Computed values

Calculations on tetragonal AlEr2Ge2 in P4/mbm with r²SCAN (remark: 4f moments left out) yield a net magnetic moment μ of 0.00 μ_B/atom.

Calculations on tetragonal RuTcTi2 in P4/mmm with r²SCAN yield a net magnetic moment μ of 0.00 μ_B/atom.

Calculations on LaZnAl3 in I4mm with r²SCAN yield a net magnetic moment μ of 0.00 μ_B/atom.

Calculations on cubic AgLaO6Ti2 in Fm-3m with r²SCAN yield a net magnetic moment μ of 0.00 μ_B/atom.

With r2SCAN+rVV10, we obtain for orthorhombic P4S in Pmmn a net magnetic moment μ of 0.00 μ_B/atom.

Calculations on orthorhombic IKO3 in Pna2_1 with r²SCAN yield a net magnetic moment μ of 0.00 μ_B/atom.

Calculations on SrZnAsF in P4/nmm with r2SCAN+rVV10 yield a net magnetic moment μ of 0.00 μ_B/atom.

With PBE, we obtain for hexagonal CuScSn in P6_3mc a net magnetic moment μ of 0.00 μ_B/atom.

With r2SCAN+rVV10, we obtain for monoclinic Br9Cl3Cs4 in Pm a net magnetic moment μ of 0.00 μ_B/atom.

With r²SCAN, we obtain for Na2ZnP2O7 in P42/mnm a net magnetic moment μ of 0.00 μ_B/atom.

Calculations on tetragonal Cd2Se4Sn in P-42m with r2SCAN+rVV10 yield a net magnetic moment μ of 0.00 μ_B/atom.

With PBEsol, we obtain for orthorhombic Co2GeNiTa2 in Cmcm a net magnetic moment μ of 0.00 μ_B/atom.

With HSE06, we obtain for tetragonal BKLi2N2 in I4/mmm a net magnetic moment μ of 0.00 μ_B/atom.

Calculations on orthorhombic Ga2S5Si in Imm2 with r²SCAN yield a net magnetic moment μ of 0.00 μ_B/atom.

Calculations on rhombohedral C6CaLa3 in R3c with r²SCAN yield a net magnetic moment μ of 0.00 μ_B/atom.

With r2SCAN+rVV10, we obtain for orthorhombic ClErS in Pmmn (remark: 4f moments left out) a net magnetic moment μ of 0.00 μ_B/atom.